Calculated properties

DFT (r2SCAN) gives Ta4Zn5 in I4/mmm a colour CIELAB (L*) of 76, a colour CIELAB (a*) of 0.00, a colour CIELAB (b*) of 1 and a colour CIELAB (C*) of 1.
DFT (r2SCAN) gives Cu14InGa in P4/mmm a colour CIELAB (L*) of 87, a colour CIELAB (a*) of 3, a colour CIELAB (b*) of 17 and a colour CIELAB (C*) of 17.
DFT (r2SCAN) predicts that BaCu3Si2 in C2/m has a colour CIELAB (L*) of 75, a colour CIELAB (a*) of 1, a colour CIELAB (b*) of 4 and a colour CIELAB (C*) of 5.
DFT (r2SCAN) gives NbAuZn4 in P6/mmm a colour CIELAB (L*) of 73, a colour CIELAB (a*) of -1, a colour CIELAB (b*) of 10 and a colour CIELAB (C*) of 10.
DFT (r2SCAN) gives Zr2Ru5GaB2 in P4/mbm a colour CIELAB (L*) of 74, a colour CIELAB (a*) of 2, a colour CIELAB (b*) of -2 and a colour CIELAB (C*) of 3.
DFT (r2SCAN) predicts that LaPdGaN in P4/nmm has a colour CIELAB (L*) of 60, a colour CIELAB (a*) of -1, a colour CIELAB (b*) of 1 and a colour CIELAB (C*) of 2.
DFT (r2SCAN) gives YHf2Ga2 in P4/mbm a colour CIELAB (L*) of 71, a colour CIELAB (a*) of 2, a colour CIELAB (b*) of 3 and a colour CIELAB (C*) of 3.
DFT (r2SCAN) predicts that Ni3Zn2Si in Cmmm has a colour CIELAB (L*) of 74, a colour CIELAB (a*) of 3, a colour CIELAB (b*) of 9 and a colour CIELAB (C*) of 10.
DFT (r2SCAN) predicts that ZrTaV2Ge2 in P4mm has a colour CIELAB (L*) of 78, a colour CIELAB (a*) of 1, a colour CIELAB (b*) of 2 and a colour CIELAB (C*) of 2.
DFT (r2SCAN) gives DyHg2 in P6/mmm a colour CIELAB (L*) of 77, a colour CIELAB (a*) of 2, a colour CIELAB (b*) of 6 and a colour CIELAB (C*) of 7.
DFT (r2SCAN) gives Ca2ZnGa2 in C2/m a colour CIELAB (L*) of 80, a colour CIELAB (a*) of -2, a colour CIELAB (b*) of 5 and a colour CIELAB (C*) of 5.
DFT (r2SCAN) gives LaAg6In6 in Immm a colour CIELAB (L*) of 86, a colour CIELAB (a*) of 3, a colour CIELAB (b*) of 2 and a colour CIELAB (C*) of 4.
DFT (r2SCAN) gives ScNiGe in Pnma a colour CIELAB (L*) of 73, a colour CIELAB (a*) of 2, a colour CIELAB (b*) of 2 and a colour CIELAB (C*) of 3.
DFT (r2SCAN) predicts that Sc4CSb2N in P-3m1 has a colour CIELAB (L*) of 77, a colour CIELAB (a*) of 4, a colour CIELAB (b*) of 6 and a colour CIELAB (C*) of 7.
DFT (r2SCAN) gives EuZnPH in P6_3mc a colour CIELAB (L*) of 59, a colour CIELAB (a*) of 0.00, a colour CIELAB (b*) of -8 and a colour CIELAB (C*) of 8.
r2SCAN+rVV10 predicts that Sr6Au2Ga in Fmmm has a colour CIELAB (L*) of 86, a colour CIELAB (a*) of -9, a colour CIELAB (b*) of 14 and a colour CIELAB (C*) of 17.